With r2SCAN+U shifted to the HSE06 gap, we obtain for ludwigite-type Ni<sub>2</sub>AlO<sub>5</sub>B a long-wavelength refractive index of 1.85, an electronic dielectric constant of 3.42, a n(589 nm) of 1.87, a long-wavelength birefringence of 0.089, an optical birefringence at 589 nm of 0.098 and an Abbe number V<sub>d</sub> of 49.
With r2SCAN+rVV10 shifted to the HSE06 gap, we obtain for C2H18F6N8O2Si (P-1) a long-wavelength refractive index of 1.50, an electronic dielectric constant of 2.26, a n(589 nm) of 1.51, a long-wavelength birefringence of 0.119, an optical birefringence at 589 nm of 0.126 and an Abbe number V<sub>d</sub> of 66.
With r2SCAN+U shifted to the HSE06 gap, we obtain for K3Mg2VF9 (P-3m1) a long-wavelength refractive index of 1.45, an electronic dielectric constant of 2.09, a n(589 nm) of 1.45, a long-wavelength birefringence of 0.000, an optical birefringence at 589 nm of 0.001 and an Abbe number V<sub>d</sub> of 100.
With r2SCAN+U shifted to the HSE06 gap, we obtain for orthorhombic FeLuRbO<sub>3</sub> (Cmcm) a long-wavelength refractive index of 1.89, an electronic dielectric constant of 3.58, a n(589 nm) of 1.96, a long-wavelength birefringence of 0.165, an optical birefringence at 589 nm of 0.206 and a direct absorption edge (α = 1 μm⁻¹) of 2.73 eV.
Calculations on monoclinic RbHBrCl (Cm) with r2SCAN+rVV10 shifted to the HSE06 gap yield a long-wavelength refractive index of 1.57, an electronic dielectric constant of 2.48, a n(589 nm) of 1.60, a long-wavelength birefringence of 0.175, an optical birefringence at 589 nm of 0.189 and an Abbe number V<sub>d</sub> of 39.
With r2SCAN+rVV10 shifted to the HSE06 gap, we obtain for rhombohedral Ge<sub>3</sub>As<sub>2</sub>Se<sub>6</sub> (R-3m) a long-wavelength refractive index of 6.37, an electronic dielectric constant of 40.6, a n(589 nm) of 5.61, a long-wavelength birefringence of 0.670, an optical birefringence at 589 nm of 1.431 and a direct absorption edge (α = 1 μm⁻¹) of 0.59 eV.
With r2SCAN shifted to the HSE06 gap, we obtain for monoclinic Mo<sub>2</sub>AlAgO<sub>8</sub> (C2/c) a long-wavelength refractive index of 2.00, an electronic dielectric constant of 3.98, a n(589 nm) of 2.05, a long-wavelength birefringence of 0.065, an optical birefringence at 589 nm of 0.074 and an Abbe number V<sub>d</sub> of 26.
Calculations on monoclinic CrMnY<sub>2</sub>O<sub>6</sub> (P2<sub>1</sub>/c) with r2SCAN+U shifted to the HSE06 gap yield a long-wavelength refractive index of 2.15, an electronic dielectric constant of 4.62, a n(589 nm) of 2.23, a long-wavelength birefringence of 0.060, an optical birefringence at 589 nm of 0.066 and a direct absorption edge (α = 1 μm⁻¹) of 2.76 eV.
With r2SCAN+rVV10 shifted to the HSE06 gap, we obtain for tetragonal HgCs<sub>2</sub>Cl<sub>2</sub>F<sub>2</sub> (I4/mmm) a long-wavelength refractive index of 1.70, an electronic dielectric constant of 2.90, a n(589 nm) of 1.73, a long-wavelength birefringence of 0.105, an optical birefringence at 589 nm of 0.115 and an Abbe number V<sub>d</sub> of 36.
With r2SCAN shifted to the HSE06 gap, we obtain for KCu2(SeO4)2(OH)2 (C2/m) a long-wavelength refractive index of 2.19, an electronic dielectric constant of 4.81, a n(589 nm) of 1.34, a long-wavelength birefringence of 1.232, an optical birefringence at 589 nm of 2.109 and a direct absorption edge (α = 1 μm⁻¹) of 1.53 eV.
Calculations on monoclinic CoSi<sub>3</sub>P<sub>3</sub> (P2<sub>1</sub>) with r2SCAN shifted to the HSE06 gap yield a long-wavelength refractive index of 3.84, an electronic dielectric constant of 14.8, a n(589 nm) of 4.74, a long-wavelength birefringence of 0.099, an optical birefringence at 589 nm of 0.308 and a direct absorption edge (α = 1 μm⁻¹) of 2.15 eV.
Calculations on Ce3AgGeS7 (P63, #173) with r2SCAN shifted to the HSE06 gap yield a long-wavelength refractive index of 2.39, an electronic dielectric constant of 5.73, a n(589 nm) of 2.49, a long-wavelength birefringence of 0.013, an optical birefringence at 589 nm of 0.009 and an Abbe number V<sub>d</sub> of 19.
With r2SCAN+U shifted to the HSE06 gap, we obtain for rhombohedral PaCo<sub>2</sub>LaO<sub>6</sub> (R-3) a long-wavelength refractive index of 1.98, an electronic dielectric constant of 3.93, a n(589 nm) of 2.03, a long-wavelength birefringence of 0.047, an optical birefringence at 589 nm of 0.053 and an Abbe number V<sub>d</sub> of 31.
With r2SCAN shifted to the HSE06 gap, we obtain for trigonal RhMgAgCl<sub>6</sub> (P-31c) a long-wavelength refractive index of 2.07, an electronic dielectric constant of 4.30, a n(589 nm) of 2.19, a long-wavelength birefringence of 0.005, an optical birefringence at 589 nm of 0.001 and an Abbe number V<sub>d</sub> of 9.5.
Calculations on monoclinic CuRbCsAs (P2<sub>1</sub>/m) with r2SCAN+rVV10 shifted to the HSE06 gap yield a long-wavelength refractive index of 2.49, an electronic dielectric constant of 6.18, a n(589 nm) of 2.92, a long-wavelength birefringence of 0.261, an optical birefringence at 589 nm of 0.686 and a direct absorption edge (α = 1 μm⁻¹) of 1.76 eV.
With r2SCAN shifted to the HSE06 gap, we obtain for triclinic CsPtS<sub>2</sub>O<sub>8</sub> (P-1) a long-wavelength refractive index of 1.93, an electronic dielectric constant of 3.71, a n(589 nm) of 2.24, a long-wavelength birefringence of 0.430, an optical birefringence at 589 nm of 0.578 and a direct absorption edge (α = 1 μm⁻¹) of 1.82 eV.
With r2SCAN+rVV10 shifted to the HSE06 gap, we obtain for triclinic C<sub>26</sub>H<sub>24</sub>CuF<sub>2</sub>N<sub>4</sub>O<sub>8</sub> (P-1) a long-wavelength refractive index of 1.69, an electronic dielectric constant of 2.84, a n(589 nm) of 1.72, a long-wavelength birefringence of 0.308, an optical birefringence at 589 nm of 0.336 and an Abbe number V<sub>d</sub> of 32.
Calculations on monoclinic UCsO<sub>3</sub>Cl (P2<sub>1</sub>/m) with r2SCAN shifted to the HSE06 gap with spin–orbit coupling yield a long-wavelength refractive index of 1.81, an electronic dielectric constant of 3.26, a n(589 nm) of 1.85, a long-wavelength birefringence of 0.081, an optical birefringence at 589 nm of 0.099 and an Abbe number V<sub>d</sub> of 21.
With r2SCAN+rVV10 shifted to the HSE06 gap, we obtain for monoclinic Ga<sub>2</sub>BaGeS<sub>6</sub> (C2/c) a long-wavelength refractive index of 2.24, an electronic dielectric constant of 5.01, a n(589 nm) of 2.34, a long-wavelength birefringence of 0.074, an optical birefringence at 589 nm of 0.078 and an Abbe number V<sub>d</sub> of 17.
Calculations on tetragonal KH<sub>4</sub>F<sub>5</sub> (I4<sub>1</sub>/a) with r2SCAN shifted to the HSE06 gap yield a long-wavelength refractive index of 1.29, an electronic dielectric constant of 1.67, a n(589 nm) of 1.30, a long-wavelength birefringence of 0.005, an optical birefringence at 589 nm of 0.005 and an Abbe number V<sub>d</sub> of 130.
With r2SCAN+rVV10 shifted to the HSE06 gap, we obtain for monoclinic C<sub>13</sub>H<sub>17</sub>FO<sub>2</sub> (C2) a long-wavelength refractive index of 1.63, an electronic dielectric constant of 2.67, a n(589 nm) of 1.66, a long-wavelength birefringence of 0.139, an optical birefringence at 589 nm of 0.155 and an Abbe number V<sub>d</sub> of 36.
With r2SCAN+U shifted to the HSE06 gap, we obtain for monoclinic ScCeRbCl<sub>6</sub> (C2/c) a long-wavelength refractive index of 1.81, an electronic dielectric constant of 3.28, a n(589 nm) of 1.59, a long-wavelength birefringence of 0.465, an optical birefringence at 589 nm of 0.244 and a direct absorption edge (α = 1 μm⁻¹) of 1.46 eV.
With r2SCAN shifted to the HSE06 gap, we obtain for Cd2SiAs4 (Pnma) a long-wavelength refractive index of 3.49, an electronic dielectric constant of 12.2, a n(589 nm) of 4.05, a long-wavelength birefringence of 0.192, an optical birefringence at 589 nm of 0.639 and a direct absorption edge (α = 1 μm⁻¹) of 1.17 eV.
Calculations on orthorhombic PaCrO<sub>4</sub> (Pbcn) with r2SCAN+U shifted to the HSE06 gap yield a long-wavelength refractive index of 2.14, an electronic dielectric constant of 4.60, a n(589 nm) of 2.20, a long-wavelength birefringence of 0.066, an optical birefringence at 589 nm of 0.071 and an Abbe number V<sub>d</sub> of 30.